DFT results

With r2SCAN+rVV10, we obtain for B8 MgTe a hole mass in the heaviest direction of 1.74 mₑ, a holes' distance to the next band at their edge of 0.13 eV, an electrons' least distance to the next band, among the states near their edge of 4.47 eV and a holes' least distance to the next band, among the states near their edge of 0.02 eV.